clean W(110), inhibitor layer of butylsilane (bound by SiH3(nBu) → SiC4H11* + ½ H2), 1.48 nm² of surface per supercell by RPBE//r²SCAN+rVV10 (remark: r2SCAN+rVV10 missed its lab check on layers' densities and losses) -> incremental reaction energy per molecule from 0 to 0.7 molecules per nm² -1.50 eV, incremental reaction energy per molecule from 0.7 to 1.3 molecules per nm² -1.71 eV, incremental reaction energy per molecule from 1.3 to 2 molecules per nm² -1.41 eV, incremental reaction energy per molecule from 2 to 2.7 molecules per nm² -1.18 eV, incremental reaction energy per molecule from 2.7 to 3.4 molecules per nm² -1.75 eV, incremental reaction energy per molecule from 3.4 to 4 molecules per nm² -2.57 eV
clean Ru(0001), ordered monolayer of the carboxylic acid C12H24O3 (R-COOH → RCOO* + ½ H2, R = 11-hydroxyundecyl) by r²SCAN+rVV10 on rev-vdW-DF2 geometries (remark: not checked against measurements; a small difference, which magnifies errors) -> grafting energy per additional molecule between grafting densities of 3.97 and 4.54 nm⁻² (negative = favourable) -3.0 eV, grafting energy per additional molecule between grafting densities of 4.54 and 5.29 nm⁻² (negative = favourable) -1.5 eV
clean Mo(110), inhibitor layer of butyltrihydroxysilane (bound by Si(nBu)(OH)3 → SiC4H11O3* + ½ H2), 1.54 nm² of surface per supercell by optB88-vdW//r²SCAN+rVV10 (remark: r2SCAN+rVV10 missed its lab check on layers' densities and losses; its electronic state is in doubt) -> incremental reaction energy per molecule from 3.9 to 4.6 molecules per nm² -2.69 eV, incremental reaction energy per molecule from 4.6 to 5.2 molecules per nm² -1.54 eV, incremental reaction energy per molecule from 5.2 to 5.9 molecules per nm² -0.55 eV
amorphous Ta₂O₅ with 4.7 OH/nm², inhibitor layer of 3-hexyne (bound by hexyne + H* → C6H11*), 1.27 nm² of surface per supercell by rev-vdW-DF2//r²SCAN+rVV10 (remark: r2SCAN+rVV10 missed its lab check on layers' densities and losses; one patch of a glass that a learned potential made; the slab has a lower form; this layer may not form) -> incremental reaction energy per molecule from 0 to 0.8 molecules per nm² -1.87 eV, incremental reaction energy per molecule from 0.8 to 1.6 molecules per nm² -1.83 eV, incremental reaction energy per molecule from 1.6 to 2.4 molecules per nm² -1.69 eV, incremental reaction energy per molecule from 2.4 to 3.1 molecules per nm² -1.74 eV, incremental reaction energy per molecule from 3.1 to 3.9 molecules per nm² -1.13 eV
α-cristobalite SiO₂(101) with 4.9 Q³ silanols per nm², ordered monolayer of the silanetriol C6H8O3Si (O-H* + R-Si(OH)3 → O-Si(OH)2R* + H2O, R = phenyl) by BEEF-vdW on rev-vdW-DF2 geometries (remark: not checked against measurements; the silanes aren't cross-linked; a small difference, which magnifies errors; at one density or more, includes a rearrangement of the surface) -> grafting energy per additional molecule between grafting densities of 2.45 and 4.90 nm⁻² (negative = favourable) 0.0 eV
bare TiN(100), inhibitor layer of butyltrihydroxysilane (bound by Si(nBu)(OH)3 → SiC4H11O3* + ½ H2), 1.78 nm² cell by rev-vdW-DF2//r²SCAN+rVV10 (remark: r2SCAN+rVV10 missed its lab check on layers' densities and losses; its electronic state is in doubt) -> incremental reaction energy per molecule from 0 to 0.6 molecules per nm² -2.26 eV, incremental reaction energy per molecule from 0.6 to 1.1 molecules per nm² -2.93 eV, incremental reaction energy per molecule from 1.1 to 1.7 molecules per nm² -2.78 eV, incremental reaction energy per molecule from 1.7 to 2.2 molecules per nm² -2.81 eV, incremental reaction energy per molecule from 2.2 to 3.4 molecules per nm² -2.52 eV, incremental reaction energy per molecule from 3.4 to 3.9 molecules per nm² -2.72 eV
clean Cu(111), ordered monolayer of the thiol C6HF5S (R-SH → RS* + ½ H2, R = pentafluorophenyl) by BEEF-vdW on rev-vdW-DF2 geometries (remark: not checked against measurements; without the metal adatoms that real thiolates bind; a small difference, which magnifies errors) -> grafting energy per additional molecule between grafting densities of 2.60 and 3.04 nm⁻² (negative = favourable) -1.5 eV, grafting energy per additional molecule between grafting densities of 3.04 and 3.64 nm⁻² (negative = favourable) 0.1 eV
amorphous InGaZnO₄ with 6.9 OH/nm², inhibitor layer of aniline (bound by aniline + OH* → C6H6N* + H2O), 1.16 nm² of surface per supercell by optB88-vdW//r²SCAN+rVV10 (remark: r2SCAN+rVV10 missed its lab check on layers' densities and losses; one patch of a glass that a learned potential made; sensitive to the site; the slab has a lower form) -> incremental reaction energy per molecule from 0 to 0.9 molecules per nm² -0.41 eV, incremental reaction energy per molecule from 0.9 to 1.7 molecules per nm² -0.19 eV, incremental reaction energy per molecule from 1.7 to 2.6 molecules per nm² -0.27 eV, incremental reaction energy per molecule from 2.6 to 3.4 molecules per nm² -0.07 eV, incremental reaction energy per molecule from 3.4 to 4.3 molecules per nm² 0.07 eV, incremental reaction energy per molecule from 4.3 to 5.2 molecules per nm² 0.59 eV
bare monoclinic HfO2(-111), ordered monolayer of the phosphonic acid C6H7O3P (R-PO(OH)2 → RPO3H* + H*, R = phenyl, H* on a surface anion) by BEEF-vdW on rev-vdW-DF2 geometries (remark: not checked against measurements; a small difference, which magnifies errors; at one density or more, a proton has passed between the heads, so the equation gives their average form; at one density or more, protons moved, so the layer isn't quite the equation's product) -> grafting energy per additional molecule between grafting densities of 2.29 and 4.58 nm⁻² (negative = favourable) -0.9 eV
clean Au(111), ordered monolayer of the thiol C12H26S (R-SH → RS* + ½ H2, R = dodecyl) by r²SCAN+rVV10 on rev-vdW-DF2 geometries (remark: not checked against measurements; without the metal adatoms that real thiolates bind; without the herringbone reconstruction; a small difference, which magnifies errors) -> grafting energy per additional molecule between grafting densities of 3.92 and 4.58 nm⁻² (negative = favourable) -1.7 eV, grafting energy per additional molecule between grafting densities of 4.58 and 5.49 nm⁻² (negative = favourable) -0.6 eV
Cu₂O(100) slab with 5.6 bridge-bonded OH per nm² (native Cu oxide model), inhibitor layer of ethanol (bound by EtOH + OH* → C2H5O* + H2O), 1.43 nm² of surface per supercell by r²SCAN+rVV10 (remark: this method missed its lab check on layers' densities and losses) -> incremental reaction energy per molecule from 4.2 to 4.9 molecules per nm² -0.18 eV, incremental reaction energy per molecule from 4.9 to 5.6 molecules per nm² -0.21 eV
unmodified ZrO₂(1̄11) in the monoclinic phase, ordered monolayer of the thiol C11H24S (R-SH → RS* + H*, R = undecyl, H* on a surface anion) by r²SCAN+rVV10 on rev-vdW-DF2 geometries (remark: not checked against measurements; a small difference, which magnifies errors; at one density or more, protons moved, so the layer isn't quite the equation's product) -> grafting energy per additional molecule between grafting densities of 2.25 and 4.51 nm⁻² (negative = favourable) -1.7 eV
amorphous TiO₂ with 4.1 OH/nm², inhibitor layer of butanethiol (bound by BuSH + OH* → C4H9S* + H2O), 1.46 nm² of surface per supercell by ωB97M-V//r²SCAN+rVV10 (remark: r2SCAN+rVV10 missed its lab check on layers' densities and losses; one patch of a glass that a learned potential made) -> incremental reaction energy per molecule from 0 to 0.7 molecules per nm² -0.14 eV, incremental reaction energy per molecule from 0.7 to 1.4 molecules per nm² 0.10 eV, incremental reaction energy per molecule from 1.4 to 2 molecules per nm² 0.12 eV
amorphous Al₂O₃ with 7.2 OH/nm², inhibitor layer of trimethoxy(phenyl)silane (bound by SiPh(OMe)3 + H* → SiC8H11O2* + CH4O), 1.11 nm² of surface per supercell by ωB97M-V//r²SCAN+rVV10 (remark: r2SCAN+rVV10 missed its lab check on layers' densities and losses; one patch of a glass that a learned potential made; sensitive to the site; the slab has a lower form) -> incremental reaction energy per molecule from 0 to 0.9 molecules per nm² -1.25 eV, incremental reaction energy per molecule from 0.9 to 1.8 molecules per nm² -1.10 eV
bare wurtzite ZnO(10-10), ordered monolayer of the phosphonic acid C18H39O3P (R-PO(OH)2 → RPO3H* + H*, R = octadecyl, H* on a surface anion) by r²SCAN+rVV10 on rev-vdW-DF2 geometries (remark: not checked against measurements; a small difference, which magnifies errors; at one density or more, protons moved, so the layer isn't quite the equation's product) -> grafting energy per additional molecule between grafting densities of 2.39 and 2.98 nm⁻² (negative = favourable) -5.0 eV
hydroxylated rutile SnO2(110), with 4.7 terminal OH and 4.7 bridging OH per nm², inhibitor layer of (dimethylamino)trimethylsilane (bound by SiMe3(NMe2) + H* → SiC3H9* + C2H7N), 1.29 nm² cell by optB88-vdW//r²SCAN+rVV10 (remark: r2SCAN+rVV10 missed its lab check on layers' densities and losses; this layer may not form) -> incremental reaction energy per molecule from 0 to 0.8 molecules per nm² -0.83 eV, incremental reaction energy per molecule from 0.8 to 1.6 molecules per nm² -0.92 eV, incremental reaction energy per molecule from 1.6 to 2.3 molecules per nm² -1.05 eV, incremental reaction energy per molecule from 2.3 to 3.1 molecules per nm² 0.39 eV
clean Ta(110), ordered monolayer of the thiol C6H6S (R-SH → RS* + ½ H2, R = phenyl) by BEEF-vdW on rev-vdW-DF2 geometries (remark: not checked against measurements; a small difference, which magnifies errors; at one density or more, a packing with broken molecules is lower, so the layer may not last) -> grafting energy per additional molecule between grafting densities of 3.72 and 4.35 nm⁻² (negative = favourable) -3.6 eV
disordered RuO2 layer on Ru(0001), with 3.8 OH per nm² (a model of ruthenium's native oxide), inhibitor layer of acetylacetone (enol) (bound by Hacac + OH* → C5H7O2* + H2O), 1.57 nm² cell by r²SCAN+rVV10 (remark: this method missed its lab check on layers' densities and losses; one patch of a glass that a learned potential made; sensitive to the site) -> incremental reaction energy per molecule from 0 to 0.6 molecules per nm² -1.01 eV, incremental reaction energy per molecule from 0.6 to 1.3 molecules per nm² -0.51 eV, incremental reaction energy per molecule from 1.3 to 1.9 molecules per nm² -0.54 eV, incremental reaction energy per molecule from 1.9 to 2.5 molecules per nm² 0.10 eV, incremental reaction energy per molecule from 2.5 to 3.2 molecules per nm² 0.55 eV